Q: What does r2SCAN give for chalcopyrite Ga0.5Al0.5N (+0.8% (100) biaxial strain)?
A: The unit-cell parameter c is 8.948 Å, the ρ_calc is 4.712 g/cm^3, the average nearest-neighbour interatomic distance is 1.909 Å, the shortest Al–neighbor distance in the first coordination shell is 1.891 Å, the maximum distance from Al to its first-shell neighbors is 1.892 Å and the strain perpendicular to the (100) plane is -0.865 %.

Task: estimate the r2SCAN result for RbAsS2 (No. 9) (+2% (010) biaxial strain).
Answer: energy relative to the unstrained structure 3.003 meV atom⁻¹ and mean in-plane stress σ∥ (positive = tensile) 0.707 GPa

Task: estimate the HSE06 result for PtSi2 (Fm-3m) (on the lattice of NiSi2).
Answer: average DOS within approximately ±0.2 eV of the Fermi level 0.163 states/eV per atom and Fermi velocity averaged over the Fermi surface 7.477 10⁵ m/s

Q: What does HSE06 give for RbMg4P2Sb (No. 123)?
A: The calculated band-gap energy is 1.56 eV.

Task: estimate the rev-vdW-DF2 result for Nb7W (No. 139).
Answer: average DOS within approximately ±0.2 eV of the Fermi level 1.263 states/eV per atom

Q: What does PBEsol give for half-Heusler ZrPtSn ([001] axis strained by +3%, remaining dimensions unchanged) (remark: without LO-TO splitting)?
A: The highest Γ-point phonon frequency is 186 cm⁻¹.

Q: What does LDA give for Hg3SnSeTe3 (No. 123) (remark: doubtful: it includes the strain energy of another functional's geometry)?
A: The E_form is -0.11 eV per atom.

Task: estimate the PBEsol result for Hf3Ru6In2Ga (No. 71).
Answer: longitudinal sound velocity vl (polycrystalline) 5.039 km s⁻¹, speed of sound (shear waves, polycrystal) 2.597 km s⁻¹ and Debye temperature from elastic constants 344.8 K

Q: What does LDA give for Cu2ZnHfS4 (No. 121) (+0.8% (001) biaxial strain)?
A: The calculated band-gap energy is 1.12 eV.

Q: What does r2SCAN give for Hf2ZrPt3Zn3 (Amm2)?
A: The volume per atom is 17.2 Å³/atom.

Task: estimate the r2SCAN result for ordered MgS0.5Te0.5 (No. 156) ([0001] axis strained by -3%, remaining dimensions unchanged).
Answer: calculated smallest direct gap 2.283 eV

Task: estimate the HSE06 result for ordered Sn0.0625Ge0.75Si0.1875 (No. 156).
Answer: calculated band-gap energy 0.15 eV